Relaxed structures from a DFT study of W substituting for Ni at the Σ5 (310)[001] symmetric tilt grain boundary in fluorite NiSi2

They can include metastable forms and reference structures, such as a clean host or a free molecule. Learned potentials proposed many of the starting structures, and made any amorphous part.

A periodic cell (Ni55Si112W), relaxed in r2SCAN with the first 26 atoms held:
168
Lattice="5.3861 8.5162 0 -5.3861 8.5162 0 0 0 24.5604" pbc="T T T"
Ni -2.555 5.174 0.981
Ni 2.831 5.174 0.981
Si -3.897 9 1.099
Si 1.489 9.001 1.099
Si -1.43 9.138 1.162
Si 3.956 9.138 1.162
Ni 0.074 2.162 1.95
Ni 0.074 10.678 1.95
Ni -0.148 6.167 22.592
Ni -0.148 14.683 22.592
Si -3.992 10.443 22.722
Si 1.394 10.443 22.722
Si -1.388 10.543 22.737
Si 3.998 10.544 22.737
Si -1.474 4.523 23.595
Si -1.474 13.039 23.595
Si 1.407 4.787 23.678
Ni -2.56 8.873 23.684
Ni 2.826 8.874 23.684
Si 1.407 13.303 23.678
Ni -4.142 7.049 24.383
Si -1.248 7.027 24.362
Ni 1.244 7.049 24.383
Si 4.138 7.027 24.362
Si 0.133 2.947 24.469
Si 0.133 11.463 24.469
Si -3.959 6.643 2.032
Si 1.432 6.648 2.029
Si -1.311 6.671 2.14
Si 4.084 6.661 2.144
Si -1.299 3.992 2.633
Si 1.463 4.003 2.632
Si -1.296 12.51 2.627
Si 1.461 12.517 2.638
Ni -2.625 8.318 3.024
Ni 2.777 8.317 3.02
Ni 0.076 5.727 3.647
Si -3.987 10.021 3.697
Si -1.26 10.028 3.709
Si 1.405 10.016 3.69
Si 4.131 10.03 3.716
Ni 0.078 14.233 3.663
Ni -2.62 11.735 4.495
Ni 2.758 11.727 4.507
Si -4.002 7.428 4.591
Si -1.258 7.434 4.621
Si 1.396 7.425 4.578
Si 4.137 7.441 4.627
Si -1.287 4.885 5.312
Si 1.42 4.881 5.313
Si -1.28 13.394 5.337
Si 1.416 13.387 5.339
Ni 0.078 9.139 5.424
Ni 0.074 0.638 5.452
Si -1.313 2.325 6.222
Si 1.45 2.333 6.207
Si -1.287 10.842 6.194
Si 1.43 10.84 6.213
Ni -2.644 6.563 6.262
Ni 2.753 6.569 6.256
Ni 0.061 4.029 6.997
Ni 0.063 12.524 7.039
Si -3.968 8.281 7.113
Si -1.284 8.275 7.097
Si 1.403 8.271 7.099
Si 4.09 8.289 7.124
Si -1.276 5.701 7.898
Si 1.381 5.713 7.892
Ni -2.579 9.968 7.92
Si -1.281 14.208 7.901
Si 1.392 14.211 7.915
Ni 2.732 9.962 7.957
Si 1.416 3.148 8.675
Si -1.282 3.163 8.7
Ni 0.026 7.41 8.76
Si -1.249 11.658 8.78
Si 1.396 11.68 8.765
Ni 0.041 15.92 8.768
Ni 2.735 4.821 9.538
Ni -2.605 4.841 9.562
Si -3.953 9.106 9.607
Si 1.341 9.121 9.643
Si 4.053 9.121 9.772
Si -1.29 9.175 9.789
Ni 0.11 2.333 10.292
Si 1.348 6.5 10.435
Si -3.912 6.58 10.422
Si 3.942 6.588 10.383
Si -1.357 6.628 10.455
Ni 0.119 10.915 10.524
Si 1.398 3.959 11.292
Si -1.561 12.359 11.3
Si 1.586 12.585 11.315
Si -1.361 3.748 11.381
Ni 2.554 8.126 11.368
Ni -2.716 8.25 11.393
Si 1.575 10.082 12.045
Si -4.232 9.963 12.09
Ni 4.058 9.985 12.073
Si -0.048 14.37 12.083
Si -0.097 5.579 12.209
Ni -2.861 11.841 13.209
W -0.022 12.123 13.219
Ni 2.714 11.877 13.294
Si -3.886 7.9 13.435
Si 1.413 7.945 13.439
Si -1.429 8.012 13.394
Si 3.878 7.993 13.359
Si -1.432 10.246 14.168
Ni -0.036 14.88 14.206
Ni -0.035 6.344 14.254
Si 4.02 10.336 14.315
Si 1.394 10.311 14.42
Si -4.043 10.36 14.416
Si -1.38 4.511 14.947
Si 1.301 4.509 14.905
Si -1.558 13.075 14.945
Si 1.453 13.094 14.973
Ni -2.774 8.718 15.321
Ni 2.661 8.695 15.318
Ni -0.042 2.784 15.94
Ni -0.054 11.271 15.89
Si -4.126 7.015 15.999
Si -1.382 7.032 15.974
Si 1.272 7.018 16.009
Si 4.019 6.999 15.968
Ni -2.742 5.319 16.784
Ni 2.638 5.305 16.781
Si -1.378 9.619 16.843
Si -4.116 9.597 16.918
Si 1.265 9.592 16.893
Si 4.012 9.613 16.875
Si -1.409 3.637 17.599
Si 1.307 3.633 17.609
Si -1.398 12.136 17.581
Si 1.286 12.145 17.585
Ni -0.073 7.897 17.718
Ni -0.077 16.402 17.714
Si -1.432 6.208 18.504
Si 1.295 6.202 18.494
Ni -2.73 10.471 18.544
Ni 2.64 10.476 18.536
Si -1.439 14.709 18.497
Si 1.296 14.71 18.494
Ni -0.062 4.495 19.264
Ni -0.063 13.003 19.264
Si -4.103 8.766 19.39
Si -1.404 8.765 19.398
Si 1.28 8.769 19.395
Si 3.977 8.765 19.392
Si -1.39 2.827 20.194
Si 1.284 2.832 20.19
Ni -2.791 7.079 20.207
Ni 2.597 7.081 20.206
Si -1.385 11.339 20.199
Si 1.279 11.344 20.193
Ni -0.033 1.129 21.048
Si -1.431 5.358 20.968
Si 1.257 5.356 20.998
Si -1.429 13.873 20.963
Si 1.254 13.87 20.994
Ni -0.03 9.64 21.058
Ni -2.767 12.219 21.836
Ni 2.618 12.218 21.835
Si -1.412 7.946 21.88
Si 3.976 7.947 21.879
Si -4.072 7.906 22.084
Si 1.315 7.905 22.087

A periodic cell (Ni55Si112W), relaxed in r2SCAN with the first 26 atoms held:
168
Lattice="5.3861 8.5162 0 -5.3861 8.5162 0 0 0 24.5604" pbc="T T T"
Ni -2.555 5.174 0.981
Ni 2.831 5.174 0.981
Si -3.897 9 1.099
Si 1.489 9.001 1.099
Si -1.43 9.138 1.162
Si 3.956 9.138 1.162
Ni 0.074 2.162 1.95
Ni 0.074 10.678 1.95
Ni -0.148 6.167 22.592
Ni -0.148 14.683 22.592
Si -3.992 10.443 22.722
Si 1.394 10.443 22.722
Si -1.388 10.543 22.737
Si 3.998 10.544 22.737
Si -1.474 4.523 23.595
Si -1.474 13.039 23.595
Si 1.407 4.787 23.678
Ni -2.56 8.873 23.684
Ni 2.826 8.874 23.684
Si 1.407 13.303 23.678
Ni -4.142 7.049 24.383
Si -1.248 7.027 24.362
Ni 1.244 7.049 24.383
Si 4.138 7.027 24.362
Si 0.133 2.947 24.469
Si 0.133 11.463 24.469
Si -3.951 6.646 2.026
Si 1.434 6.644 2.026
Si -1.299 6.662 2.136
Si 4.09 6.659 2.135
Si -1.292 3.988 2.623
Si 1.469 3.995 2.631
Si -1.294 12.504 2.625
Si 1.469 12.509 2.629
Ni -2.607 8.309 3.018
Ni 2.781 8.311 3.01
Ni 0.083 5.713 3.643
Ni 0.087 14.228 3.642
Si -3.972 10.009 3.682
Si -1.248 10.014 3.708
Si 1.413 10.006 3.68
Si 4.144 10.009 3.71
Ni -2.613 11.718 4.493
Ni 2.776 11.712 4.486
Si -3.976 7.403 4.578
Si -1.246 7.422 4.619
Si 1.405 7.412 4.564
Si 4.147 7.43 4.608
Si -1.276 4.865 5.307
Si 1.43 4.865 5.308
Si -1.271 13.384 5.307
Si 1.439 13.378 5.304
Ni 0.104 0.604 5.423
Ni 0.097 9.122 5.417
Si -1.275 2.3 6.187
Ni 2.762 6.556 6.229
Si -3.929 10.818 6.192
Si -1.274 10.816 6.186
Si 1.461 10.816 6.189
Ni -2.624 6.539 6.258
Ni 0.072 4.004 6.979
Ni 0.092 12.518 6.972
Si -3.961 8.244 7.106
Si -1.259 8.247 7.095
Si 1.419 8.246 7.094
Si 4.132 8.244 7.096
Si -1.269 5.665 7.91
Si 1.396 5.687 7.868
Ni -2.58 9.924 7.908
Ni 2.806 9.922 7.894
Si -1.253 14.189 7.86
Si 1.41 14.186 7.913
Si 1.437 3.119 8.647
Si -1.263 3.139 8.692
Si -1.235 11.642 8.672
Si 1.466 11.652 8.656
Ni 0.042 7.369 8.765
Ni 0.046 15.873 8.769
Ni 2.781 4.802 9.467
Ni -2.612 4.795 9.567
Si -3.954 9.05 9.595
Si 1.44 9.053 9.578
Si -1.294 9.1 9.791
Si 4.07 9.076 9.782
Ni 0.129 2.29 10.26
Ni 0.189 10.84 10.272
Si 1.388 6.467 10.433
Si 3.998 6.538 10.43
Si -3.988 6.485 10.464
Si -1.382 6.563 10.456
Si 1.423 3.965 11.134
Si -1.347 12.247 11.226
Si 1.455 12.506 11.324
Si -1.38 3.719 11.378
Ni -2.793 8.136 11.406
Ni 2.578 8.128 11.398
Si -4.038 10.063 12.049
Ni -1.235 9.993 12.055
Si 1.278 9.995 12.063
Ni 4.133 9.985 12.082
Si -0.05 5.529 12.193
Si -0.141 14.082 12.2
Ni 2.566 11.841 13.252
W -2.784 12.062 13.254
Si 1.434 7.876 13.438
Si -3.955 7.969 13.44
Si 3.918 8.03 13.376
Si -1.462 8.051 13.378
Ni -0.095 6.367 14.234
Ni -0.023 14.908 14.233
Si -1.38 10.36 14.314
Si 3.978 10.372 14.3
Si -4.094 10.381 14.437
Si 1.291 10.352 14.415
Si -1.463 4.516 14.918
Si 1.31 13.045 14.904
Si 1.233 4.569 15.062
Si -1.37 13.09 15.053
Ni -2.763 8.718 15.311
Ni 2.617 8.707 15.291
Ni -0.119 2.786 15.978
Si -4.111 7.019 16.004
Si -1.418 7.013 15.978
Si 1.25 7.012 15.998
Si 3.993 7.022 15.971
Ni -0.027 11.315 15.976
Ni -2.767 5.297 16.789
Ni 2.626 5.354 16.868
Si -4.13 9.608 16.905
Si -1.395 9.629 16.865
Si 1.274 9.594 16.916
Si 3.966 9.607 16.88
Si -1.443 3.633 17.636
Si 1.28 3.648 17.61
Si 1.3 12.149 17.639
Si -1.42 12.166 17.609
Ni -0.092 7.9 17.71
Ni -0.087 16.415 17.712
Si -1.446 6.197 18.488
Si 1.281 6.225 18.531
Si -1.445 14.739 18.537
Si 1.28 14.713 18.485
Ni -2.753 10.485 18.55
Ni 2.631 10.459 18.581
Ni -0.073 4.501 19.282
Ni -0.075 13.016 19.287
Si -4.111 8.773 19.386
Si -1.42 8.772 19.392
Si 1.263 8.76 19.4
Si 3.975 8.762 19.407
Si -1.39 2.826 20.205
Si 1.274 2.838 20.199
Ni -2.798 7.082 20.2
Ni 2.586 7.098 20.245
Si -1.399 11.345 20.203
Si 1.265 11.35 20.205
Si -1.441 5.365 20.971
Si 1.253 5.358 21.003
Si -1.442 13.881 20.977
Si 1.256 13.875 21
Ni -0.03 1.127 21.057
Ni -0.046 9.643 21.057
Ni -2.771 12.221 21.843
Ni 2.616 12.22 21.84
Si -1.417 7.943 21.878
Si 3.977 7.953 21.891
Si -4.074 7.907 22.085
Si 1.308 7.914 22.096

A periodic cell (Ni55Si112W), relaxed in r2SCAN with the first 26 atoms held:
168
Lattice="5.3861 8.5162 0 -5.3861 8.5162 0 0 0 24.5604" pbc="T T T"
Ni -2.555 5.174 0.981
Ni 2.831 5.174 0.981
Si -3.897 9 1.099
Si 1.489 9.001 1.099
Si -1.43 9.138 1.162
Si 3.956 9.138 1.162
Ni 0.074 2.162 1.95
Ni 0.074 10.678 1.95
Ni -0.148 6.167 22.592
Ni -0.148 14.683 22.592
Si -3.992 10.443 22.722
Si 1.394 10.443 22.722
Si -1.388 10.543 22.737
Si 3.998 10.544 22.737
Si -1.474 4.523 23.595
Si -1.474 13.039 23.595
Si 1.407 4.787 23.678
Ni -2.56 8.873 23.684
Ni 2.826 8.874 23.684
Si 1.407 13.303 23.678
Ni -4.142 7.049 24.383
Si -1.248 7.027 24.362
Ni 1.244 7.049 24.383
Si 4.138 7.027 24.362
Si 0.133 2.947 24.469
Si 0.133 11.463 24.469
Si -3.949 6.644 2.025
Si 1.443 6.647 2.027
Si -1.286 6.653 2.136
Si 4.092 6.661 2.133
Si -1.283 3.993 2.614
Si 1.477 3.99 2.632
Si -1.29 12.503 2.626
Si 1.474 12.514 2.618
Ni -2.599 8.304 3.017
Ni 2.782 8.307 3.016
Ni 0.108 5.703 3.642
Ni 0.087 14.225 3.636
Si -3.962 10.009 3.68
Si -1.241 10.01 3.712
Si 1.422 10.01 3.678
Si 4.148 10.007 3.708
Ni -2.605 11.712 4.503
Ni 2.789 11.723 4.455
Si -3.971 7.397 4.569
Si -1.217 7.42 4.604
Si 1.42 7.405 4.581
Si 4.153 7.425 4.612
Si -1.241 4.845 5.305
Si 1.448 4.866 5.326
Si -1.262 13.386 5.31
Si 1.444 13.369 5.293
Ni 0.111 0.604 5.421
Ni 0.113 9.124 5.422
Si -1.255 2.324 6.163
Ni -2.588 6.513 6.21
Si -3.92 10.814 6.209
Si -1.263 10.813 6.198
Si 1.476 10.833 6.165
Ni 2.783 6.554 6.253
Ni 0.098 3.998 7.006
Ni 0.1 12.515 6.971
Si -3.912 8.228 7.058
Si -1.26 8.236 7.074
Si 1.449 8.267 7.114
Si 4.143 8.255 7.108
Ni 2.83 9.982 7.845
Si -1.256 5.655 7.9
Si 1.424 5.687 7.906
Ni -2.579 9.911 7.905
Si -1.239 14.182 7.892
Si 1.464 14.161 7.873
Si 1.45 3.115 8.692
Ni 0.041 7.368 8.724
Si 1.46 11.65 8.68
Si -1.254 11.653 8.668
Ni 0.142 15.857 8.691
Si -1.208 3.115 8.764
Ni 2.791 4.776 9.52
Ni -2.583 4.789 9.555
Si -3.947 9.043 9.588
Si 1.44 9.113 9.569
Si 4.18 9.113 9.667
Si -1.257 9.104 9.759
Ni 0.11 10.908 10.285
Ni 0.186 2.316 10.396
Si -3.968 6.462 10.446
Si -1.315 6.538 10.42
Si 1.417 6.486 10.421
Si -1.247 15.005 10.382
Si 1.508 4.067 11.318
Si 1.554 12.435 11.316
Ni -2.731 8.093 11.377
Si -1.384 12.338 11.371
Si -1.369 3.662 11.479
W 2.749 8.194 11.457
Si -3.635 10.18 11.91
Ni -1.298 10.032 12.073
Si 1.161 10.026 12.083
Si -0.124 5.54 12.215
Si 0.038 14.016 12.241
Ni -0.285 0.988 12.638
Ni -2.765 11.914 13.3
Ni 2.582 11.897 13.345
Si -4.085 7.901 13.38
Si -1.531 8.042 13.377
Si 1.397 7.933 13.522
Si 3.918 7.851 13.593
Si 1.157 1.883 14.301
Ni -0.112 6.362 14.254
Si -1.424 10.384 14.315
Ni -0.024 14.731 14.324
Si 1.3 10.357 14.431
Si 3.937 10.388 14.351
Si 1.284 4.531 14.915
Si -1.482 4.535 14.958
Si -1.449 12.986 14.974
Si 1.318 12.987 15.023
Ni -2.841 8.757 15.243
Ni 2.62 8.716 15.375
Ni -0.094 2.848 15.975
Si -4.123 7.02 16.007
Si -1.462 7.044 15.97
Si 1.232 7.012 16.007
Si 3.989 6.995 15.996
Ni -0.079 11.263 15.98
Ni -2.773 5.327 16.844
Ni 2.61 5.316 16.793
Si -4.159 9.631 16.87
Si -1.443 9.594 16.851
Si 1.244 9.593 16.947
Si 3.986 9.654 16.895
Si 1.272 3.65 17.628
Si -1.43 3.664 17.645
Si -1.437 12.153 17.606
Si 1.271 12.158 17.629
Ni -0.126 7.887 17.713
Ni -0.096 16.428 17.709
Si -1.457 6.2 18.525
Si 1.266 6.203 18.493
Si 3.928 6.209 18.503
Ni -2.769 10.471 18.542
Si 1.266 14.732 18.509
Ni 2.628 10.494 18.577
Ni -0.072 4.503 19.311
Ni -0.094 13.021 19.284
Si -4.122 8.772 19.388
Si -1.435 8.771 19.397
Si 1.254 8.773 19.384
Si 3.964 8.777 19.4
Si -1.397 2.833 20.216
Si 1.269 2.833 20.198
Ni -2.812 7.091 20.224
Ni 2.576 7.093 20.205
Si -1.407 11.341 20.196
Si 1.258 11.362 20.208
Si -1.449 5.369 20.981
Si 1.255 5.361 21.006
Si -1.451 13.885 20.974
Si 1.245 13.873 21
Ni -0.039 1.126 21.059
Ni -0.046 9.645 21.052
Ni -2.773 12.218 21.841
Ni 2.608 12.224 21.848
Si -1.417 7.947 21.883
Si 3.968 7.945 21.878
Si -4.079 7.912 22.092
Si 1.305 7.911 22.086

A periodic cell (Ni55Si112W), relaxed in r2SCAN with the first 26 atoms held:
168
Lattice="5.3861 8.5162 0 -5.3861 8.5162 0 0 0 24.5604" pbc="T T T"
Ni -2.555 5.174 0.981
Ni 2.831 5.174 0.981
Si -3.897 9 1.099
Si 1.489 9.001 1.099
Si -1.43 9.138 1.162
Si 3.956 9.138 1.162
Ni 0.074 2.162 1.95
Ni 0.074 10.678 1.95
Ni -0.148 6.167 22.592
Ni -0.148 14.683 22.592
Si -3.992 10.443 22.722
Si 1.394 10.443 22.722
Si -1.388 10.543 22.737
Si 3.998 10.544 22.737
Si -1.474 4.523 23.595
Si -1.474 13.039 23.595
Si 1.407 4.787 23.678
Ni -2.56 8.873 23.684
Ni 2.826 8.874 23.684
Si 1.407 13.303 23.678
Ni -4.142 7.049 24.383
Si -1.248 7.027 24.362
Ni 1.244 7.049 24.383
Si 4.138 7.027 24.362
Si 0.133 2.947 24.469
Si 0.133 11.463 24.469
Si -3.957 6.64 2.034
Si 1.43 6.642 2.03
Si -1.296 6.657 2.143
Si 4.093 6.655 2.143
Si -1.297 3.982 2.64
Si 1.472 3.99 2.641
Si -1.296 12.499 2.637
Si 1.469 12.505 2.646
Ni -2.607 8.305 3.027
Ni 2.777 8.301 3.024
Ni 0.086 5.706 3.656
Si -3.981 10.002 3.697
Si -1.24 10.008 3.723
Si 1.407 10.001 3.698
Si 4.14 10.007 3.721
Ni 0.082 14.22 3.665
Ni -2.611 11.709 4.512
Ni 2.771 11.705 4.516
Si -3.981 7.401 4.59
Si -1.244 7.416 4.631
Si 1.412 7.398 4.596
Si 4.132 7.413 4.637
Si -1.272 4.86 5.328
Si 1.428 4.856 5.332
Si -1.267 13.371 5.344
Si 1.428 13.369 5.339
Ni 0.087 0.598 5.444
Ni 0.101 9.113 5.448
Si -1.282 2.294 6.224
Si 1.446 2.302 6.212
Si -1.277 10.811 6.216
Si 1.463 10.806 6.232
Ni -2.623 6.539 6.269
Ni 2.76 6.532 6.292
Ni 0.07 3.999 7.006
Ni 0.088 12.499 7.029
Si -3.972 8.232 7.116
Si -1.263 8.243 7.12
Si 1.424 8.245 7.138
Si 4.127 8.237 7.133
Si -1.274 5.658 7.929
Si 1.394 5.666 7.94
Ni -2.602 9.934 7.924
Si -1.266 14.165 7.94
Si 1.421 14.172 7.93
Ni 2.809 9.919 7.956
Si -1.241 3.118 8.75
Si 1.423 3.136 8.694
Si -1.257 11.643 8.736
Si 1.438 11.624 8.74
Ni 0.041 7.372 8.809
Ni 0.056 15.859 8.803
Ni -2.604 4.771 9.586
Ni 2.76 4.79 9.586
Si -3.961 9.027 9.59
Si 1.447 9.069 9.648
Si -1.335 9.076 9.752
Si 4.107 9.089 9.838
Ni 0.153 2.304 10.355
Ni 0.117 10.804 10.363
Si -4.017 6.402 10.501
Si -1.342 6.497 10.493
Si 1.412 6.506 10.485
Si 4.016 6.555 10.471
Si 1.515 3.938 11.344
Si -1.382 3.692 11.448
Ni -2.792 8.016 11.438
Ni 2.64 8.171 11.439
Si -1.427 12.21 11.403
Si 1.494 12.416 11.372
Si -3.805 10.037 11.949
Ni -1.468 9.959 12.069
Si -0.01 5.488 12.229
Si 0.835 9.684 12.187
Si -0.147 14.001 12.22
Ni -0.665 1.168 12.397
Si -1.029 7.822 13.025
Si -4.49 7.839 13.059
Ni -2.818 11.728 13.35
Ni 2.664 12.082 13.35
Si 1.462 7.796 13.474
Si 3.829 7.935 13.467
Si 0.863 1.968 14.208
Si -1.07 10.586 14.235
Ni 0.078 6.214 14.284
Si 1.385 10.497 14.337
Si 3.855 10.46 14.344
Ni -0.208 14.75 14.272
W -2.729 8.831 14.561
Si 1.33 4.429 14.978
Si -1.443 4.589 15.007
Si -1.488 12.988 14.98
Si 1.334 13.129 14.975
Ni 2.59 8.768 15.303
Si -4.102 7.074 15.844
Si -1.411 7.07 15.851
Ni -0.146 2.843 16.01
Si 1.263 7.042 16.032
Si 3.958 7.05 15.996
Ni 0.034 11.398 15.995
Si -4.072 9.602 16.695
Si -1.426 9.624 16.671
Ni 2.619 5.321 16.815
Ni -2.757 5.41 16.822
Si 1.241 9.635 16.91
Si 3.98 9.64 16.879
Si 1.273 3.641 17.614
Si -1.455 3.694 17.64
Si -1.404 12.17 17.607
Si 1.329 12.219 17.647
Ni -0.122 7.931 17.677
Ni -0.057 16.448 17.654
Si -1.444 6.249 18.5
Si 1.261 6.224 18.485
Ni -2.74 10.466 18.458
Si -1.423 14.741 18.484
Si 1.279 14.767 18.482
Ni 2.632 10.497 18.566
Ni -0.08 4.521 19.292
Si -4.102 8.79 19.33
Ni -0.067 13.038 19.291
Si -1.426 8.784 19.364
Si 1.254 8.788 19.364
Si 3.99 8.786 19.367
Si -1.388 2.837 20.208
Si 1.284 2.831 20.151
Ni -2.805 7.108 20.214
Ni 2.592 7.107 20.181
Si -1.399 11.34 20.159
Si 1.264 11.363 20.204
Ni -0.021 1.13 21.038
Si -1.447 5.378 20.969
Si 1.26 5.37 20.992
Ni -0.046 9.649 21.046
Si -1.443 13.892 20.964
Si 1.258 13.889 20.997
Ni -2.769 12.213 21.815
Ni 2.613 12.225 21.844
Si -1.414 7.955 21.873
Si 3.978 7.954 21.867
Si -4.076 7.915 22.083
Si 1.31 7.912 22.075

A periodic cell (Ni55Si112W), relaxed in r2SCAN with the first 26 atoms held:
168
Lattice="5.3861 8.5162 0 -5.3861 8.5162 0 0 0 24.5604" pbc="T T T"
Ni -2.555 5.174 0.981
Ni 2.831 5.174 0.981
Si -3.897 9 1.099
Si 1.489 9.001 1.099
Si -1.43 9.138 1.162
Si 3.956 9.138 1.162
Ni 0.074 2.162 1.95
Ni 0.074 10.678 1.95
Ni -0.148 6.167 22.592
Ni -0.148 14.683 22.592
Si -3.992 10.443 22.722
Si 1.394 10.443 22.722
Si -1.388 10.543 22.737
Si 3.998 10.544 22.737
Si -1.474 4.523 23.595
Si -1.474 13.039 23.595
Si 1.407 4.787 23.678
Ni -2.56 8.873 23.684
Ni 2.826 8.874 23.684
Si 1.407 13.303 23.678
Ni -4.142 7.049 24.383
Si -1.248 7.027 24.362
Ni 1.244 7.049 24.383
Si 4.138 7.027 24.362
Si 0.133 2.947 24.469
Si 0.133 11.463 24.469
Si -3.948 6.649 2.025
Si 1.438 6.649 2.025
Si -1.298 6.665 2.134
Si 4.087 6.666 2.134
Si -1.288 3.995 2.622
Si 1.47 4 2.627
Si -1.286 12.511 2.618
Si 1.467 12.517 2.626
Ni -2.604 8.316 3.014
Ni 2.78 8.315 3.014
Ni 0.088 5.722 3.641
Ni 0.087 14.237 3.636
Si -3.964 10.023 3.674
Si -1.244 10.021 3.707
Si 1.417 10.018 3.678
Si 4.137 10.024 3.703
Ni -2.602 11.731 4.483
Ni 2.772 11.73 4.482
Si -3.981 7.418 4.567
Si -1.236 7.439 4.612
Si 1.407 7.419 4.571
Si 4.151 7.438 4.61
Si -1.275 4.882 5.301
Si 1.444 4.88 5.301
Si -1.268 13.401 5.307
Si 1.437 13.398 5.303
Ni 0.105 0.627 5.402
Ni 0.105 9.139 5.417
Si -1.271 2.319 6.175
Si 1.464 2.319 6.181
Ni -2.625 6.565 6.242
Ni 2.77 6.567 6.247
Si -1.263 10.843 6.185
Si 1.458 10.843 6.19
Ni 0.087 4.015 6.956
Ni 0.089 12.549 6.98
Si -3.954 8.279 7.083
Si -1.262 8.269 7.085
Si 1.432 8.27 7.093
Si 4.131 8.279 7.079
Si -1.255 5.68 7.872
Si 1.401 5.689 7.879
Ni -2.57 9.959 7.889
Ni 2.811 9.96 7.89
Si -1.257 14.211 7.897
Si 1.41 14.222 7.901
Si 1.447 3.151 8.648
Si -1.239 3.164 8.677
Ni 0.045 7.379 8.735
Si -1.245 11.685 8.693
Si 1.459 11.681 8.661
Ni 0.055 15.928 8.737
Ni -2.585 4.824 9.52
Ni 2.761 4.815 9.514
Si -3.944 9.099 9.57
Si 1.422 9.08 9.552
Si -1.287 9.128 9.761
Si 4.081 9.127 9.773
Ni 0.157 2.349 10.269
Ni 0.163 10.85 10.26
Si -3.963 6.521 10.415
Si 1.389 6.491 10.425
Si -1.373 6.597 10.418
Si 3.989 6.598 10.388
Si 1.475 3.982 11.276
Si -1.394 12.243 11.335
Si 1.497 12.5 11.251
Si -1.378 3.742 11.351
Ni -2.765 8.202 11.364
Ni 2.55 8.169 11.354
Si 1.314 10.038 12.034
Ni 4.134 9.994 12.046
Si -4.164 9.99 12.068
Ni -1.165 10.024 12.11
Si -0.102 14.082 12.092
Si -0.107 5.575 12.163
Ni -2.875 11.806 13.198
Ni 2.624 11.813 13.196
Si 3.886 8.034 13.31
Si -3.859 7.864 13.426
Si 1.414 7.902 13.407
Si -1.429 8.075 13.368
Ni -0.062 6.334 14.21
Si 3.972 10.341 14.277
Si -1.404 10.442 14.307
Si -4.077 10.324 14.405
Si 1.269 10.422 14.388
W -0.088 14.819 14.36
Si -1.433 4.488 14.906
Si 1.275 4.486 14.9
Si 1.421 12.946 14.917
Si -1.579 12.931 14.965
Ni -2.666 8.784 15.309
Ni 2.52 8.771 15.277
Ni -0.079 2.757 15.914
Si -1.38 7.008 15.971
Si 1.232 7.001 15.993
Ni -0.073 11.29 15.981
Si -3.992 7.066 16.087
Si 3.823 7.056 16.093
Ni -2.669 5.273 16.822
Ni 2.505 5.261 16.842
Si 3.96 9.595 16.844
Si -4.116 9.581 16.899
Si -1.365 9.615 16.913
Si 1.228 9.595 16.93
Si -1.389 3.595 17.63
Si 1.229 3.586 17.643
Si -1.442 12.165 17.609
Si 1.295 12.164 17.607
Ni -0.087 7.865 17.74
Ni -0.097 16.433 17.76
Si -1.42 6.169 18.533
Si 1.243 6.166 18.539
Si -1.47 14.698 18.492
Si 1.295 14.703 18.48
Ni -2.756 10.462 18.56
Ni 2.632 10.461 18.552
Ni -0.085 4.445 19.339
Ni -0.076 13.012 19.278
Si -4.119 8.764 19.419
Si -1.421 8.753 19.401
Si 1.275 8.753 19.394
Si 3.965 8.768 19.425
Si -1.413 2.797 20.223
Si 1.279 2.809 20.22
Ni -2.8 7.072 20.212
Ni 2.587 7.07 20.216
Si -1.394 11.341 20.198
Si 1.266 11.348 20.19
Si -1.449 5.35 20.987
Si 1.253 5.341 21.012
Si -1.433 13.872 20.971
Si 1.245 13.866 20.996
Ni -0.038 1.118 21.083
Ni -0.038 9.638 21.051
Ni -2.761 12.214 21.846
Ni 2.599 12.214 21.847
Si -1.416 7.943 21.881
Si 3.967 7.937 21.886
Si -4.076 7.902 22.089
Si 1.309 7.906 22.087
